First-principles data

| formula | theory | remark | n-SBH [eV] | p-SBH [eV] |
|---|---|---|---|---|
| ZrSi2(010)/V2O5(001) stack | r2SCAN+rVV10 with HSE06 band edges | this method failed a lab check: a barrier's change between two metals on one substrate | 0.249 | 2.58 |
| TmIn3(110)/monoclinic HfO2(11-1) stack, lattice match 2 | r2SCAN+rVV10 with HSE06 band edges | this method failed a lab check: a barrier's change between two metals on one substrate; 4f levels left out | 1.14 | 4.52 |